Compound & Case & Method & Remark & Result \\
\hline
O_i point defect near the interface of a-SiO$_{2}$ on a-InGaZnO$_{4}$ & 1.2 Å into the amorphous InGaZnO4 from interface 1, bonded to 1 In + 1 O at charge +2, bonded to 2 Ga + 1 In at charge -2 & TASK & one site in one model; shallow levels aren't counted; includes a wider rearrangement of the stack; the defect moves or rebonds away from this site & stable charge with the Fermi level at the VBM of amorphous InGaZnO4 2 e; stable charge with the Fermi level at the CBM of amorphous InGaZnO4 -2 e \\
vacant O site with 2 N occupying 2 adjacent O sites, near the amorphous Al$_{2}$O$_{3}$/amorphous InGaZnO$_{4}$ interface & a-InGaZnO$_{4}$ side of interface 1, d = 2.4 Å & r²SCAN & one site in one model; shallow levels aren't counted; involves a charge at which two N have bonded as N2 or its anion; a nearby site is lower; a lower state of another sort isn't counted; the defect moves or rebonds away from this site; includes a wider rearrangement of the stack & stable charge with the Fermi level at the VBM of amorphous InGaZnO4 6 e \\
O vacancy decorated with 2 F atoms near the amorphous HfO$_{2}$/amorphous InGaZnO$_{4}$ interface & a-InGaZnO$_{4}$ side of interface 2, d = 2.0 Å & HSE06 & one site in one model; shallow levels aren't counted; the defect moves or rebonds away from this site & stable charge with the Fermi level at the VBM of amorphous InGaZnO4 2 e; stable charge with the Fermi level at the CBM of amorphous InGaZnO4 0.00 e \\